First-principles data

Within r2SCAN, ullmannite-type IrBiSe (on the lattice of IrBiS) is found to have a mean distance to the nearest neighbour of 2.541 Å and a mean distance from the Se site to its 4 nearest neighbours of 2.540 Å.
NiInSn (Ima2, no. 46) (on the lattice of AgInSn) was studied in r2SCAN, where its mean distance to the nearest neighbour equals 2.798 Å and its mean distance from the Ni site to its 10 nearest neighbours equals 2.917 Å.
Within r2SCAN, In₅AlAs₂Sb₄ (P3m1, no. 156) (+2% biaxial strain in the (0001) plane, other dimensions held) is found to have a mean distance to the nearest neighbour of 2.735 Å, a shortest distance from Al to its first shell of neighbours of 2.463 Å and a longest distance from Al to its first shell of neighbours of 2.717 Å.
Mg5ZnO6 (R32) (+1% biaxial strain in the (0001) plane, other dimensions held) was studied in r2SCAN, where its mean distance to the nearest neighbour equals 2.024 Å, its shortest distance from Mg to its first shell of neighbours equals 2.021 Å and its longest distance from Mg to its first shell of neighbours equals 2.105 Å.
Within r2SCAN, ScAg3As2O8 (C2/m) (+3% uniaxial strain along [010], other dimensions held) is found to have a mean distance to the nearest neighbour of 1.841 Å, a shortest distance from Sc to its first shell of neighbours of 2.094 Å and a longest distance from Sc to its first shell of neighbours of 2.149 Å.
Within HSE06, PbTiF₆ (Fm-3m, no. 225) (on the lattice of CaTiF6) is found to have a mean distance to the nearest neighbour of 1.885 Å and a mean distance from the Pb site to its 6 nearest neighbours of 2.302 Å.
Within r2SCAN, ZrAuCu₂ (Pmm2, no. 25) (on the lattice of ZrAuAg2) is found to have a mean distance to the nearest neighbour of 2.783 Å and a mean distance from the Cu site to its 12 nearest neighbours of 2.937 Å.
Sc₂ZnIn (P4/mmm, no. 123) (+4.5% shear strain between [100] and [001]) was studied in r2SCAN, where its mean distance to the nearest neighbour equals 2.892 Å, its shortest distance from Zn to its first shell of neighbours equals 2.847 Å and its longest distance from Zn to its first shell of neighbours equals 2.940 Å.